Calculated properties

- perovskite YGaO₃, substitutional germanium impurity at the gallium site, 1 of 8 replaced: HSE06 (remark: doubtful: it includes the strain energy of another functional's geometry) ΔE_sub 3.4 eV
- Y₃ScO₆ (space group R3̄), substitutional potassium impurity at the scandium site (site 1 of 2), 1 of 4 replaced: PET-OMat-S+D3(BJ) (machine-learned potential) ΔE_sub 10.4 eV